DFT results

formula, space group, case, theory, remark, highest optical phonon frequency at Γ [cm-1]
RuTaSi, Cmcm, -, MACE-MPA-0 (machine-learned potential), without LO-TO splitting, 395
InAl₇O₁₂, Pm, -, r²SCAN, without LO-TO splitting, 923
HfIrSi2, Pmn21, -, HSE, without LO-TO splitting, 412
NbGaO₄, F4̄3m, -, HSE, without LO-TO splitting, 1049
CuAuPt₄, P4/mmm, -, EAM (force field), without LO-TO splitting, 217
TlSbF₆, R3̄, -, GGA-PBEsol, without LO-TO splitting, 604
Rh3Cd, P63/mmc, -, HSE, without LO-TO splitting, 228
GaAl₂Pt₉, P3̄m1, -, PET-OMat-S (machine-learned potential), without LO-TO splitting, 238
AgNiY₂, Amm2, shear strain of +6.75% between the [001] and [100] directions, r²SCAN, without LO-TO splitting, 188
Sc₂Ba₂O₅, P4/mmm, -, CHGNet 0.3.0 (machine-learned potential), without LO-TO splitting, 639
YLa₂O₃, P3̄m1, "+2.4% equibiaxial strain in (0001), other strain components zero", GGA-PBEsol, without LO-TO splitting, 346
HfZnCu₂S₂Te₂, Fmm2, at 4 GPa, PET-OMat-S (machine-learned potential), without LO-TO splitting, 366
BiSn₆Au₃Sb₂, C2/m, [001] axis strained uniaxially by -1.5%, r²SCAN, without LO-TO splitting, 125
ZnAg₂SiSSe₃, Cm, -2.4% equibiaxial strain in (100), HSE, without LO-TO splitting, 492
AlB2-type VB2, P6/mmm, +3% uniaxial strain along [0001], N12, without LO-TO splitting, 940
NiTi₃N, Cmcm, -, r²SCAN, without LO-TO splitting, 572
HfLi₂Cl₆, P3̄1m, -, HSE06+D3, without LO-TO splitting, 334
MoWGeSi₃, P4/mmm, -, GGA-PBEsol, without LO-TO splitting, 436
CdCu₂SiSTe₂Se, Cm, shear strain of +1.2% between the [100] and [010] directions, GGA-PBEsol, without LO-TO splitting, 428
Al₃P₂As, Imm2, -, GGA-PBEsol, without LO-TO splitting, 432
TaNaOCl₄, C2, -, r2SCAN+D3(BJ), without LO-TO splitting, 528
BiSr₃Br₃, Pm3̄m, -, PET-MAD-S 1.6 (machine-learned potential), without LO-TO splitting, 153
Sn₂ZnCdO₆, R3, -, r²SCAN, without LO-TO splitting, 629
wolframite-type NbScO₄, P2/c, +3% equibiaxial strain in (001), r2SCAN+D3(BJ), without LO-TO splitting, 797
In₃Co₂Ni, P4/mmm, -, PET-OMat-S (machine-learned potential), without LO-TO splitting, 185
KHI₂, I4/mcm, -, vdW-DF3-opt1, without LO-TO splitting, 846
Ga4Al3PAs6, R3m, "+3% uniaxial strain along [0001], other dimensions held", SevenNet-0 (machine-learned potential), without LO-TO splitting, 345
HfRhNiCu, Pmmm, -0.8% biaxial strain in the (001) plane, HSE, without LO-TO splitting, 238
MgSnSe₂, P6₃mc, -, r2SCAN+rVV10, without LO-TO splitting, 306
ZnCuNiY, R3m, -, HISS, without LO-TO splitting, 225
Zn₂PbCs₂Te₄, C2/m, -, GGA-PBEsol, without LO-TO splitting, 193
InScS₃, P2₁/m, [010] axis strained uniaxially by -0.75%, rVV10, without LO-TO splitting, 357